1. α-Ti in P63/mmc, Zn on Ti's site: r²SCAN (remark: the same calculation in PBEsol missed its lab check) trace of the relaxation volume tensor -4.0 Å³, formation energy sensitivity to equibiaxial tensile strain in the (001) plane, ∂E_form/∂ε 53 meV/%, ∂E_form/∂ε for [100] uniaxial loading with free lateral relaxation, tensile strain positive 16 meV/%
2. wurtzite CdSe in P63mc, interstitial Al, in the growth that favours it most, with chemical potentials relative to the elements of -0.44 eV for Al: r²SCAN+rVV10 with HSE06 band edges (remark: a lower state may be missing; the guest may have taken a host atom's site; not checked against measurements) defect formation energy of the +1 charge state for E_F at the valence band edge 0.63 eV
3. elementary step CH3N(C)CH3* + * → CH3N(C)CH2* + H* on Co(0001): RPBE//rev-vdW-DF2 (remark: not checked against measurements) energy change of the surface reaction, each species adsorbed on its own 0.91 eV
4. N_O defect in a-In-Ga-Zn-O with a cation ratio of In:Ga:Zn = 1:2:1, site average: DD-PBE0 (remark: a learned potential made the glass; not checked against measurements, and a related check on crystals missed; the sites that gave a value needn't be typical) ΔE for filling V_O with ½N2 (q = 0 → -1, E_F = E_CBM, negative if favorable) -0.37 eV, ΔE for filling V_O with ½N2 (q = +2 → -1, E_F = E_CBM, negative if favorable) -1.58 eV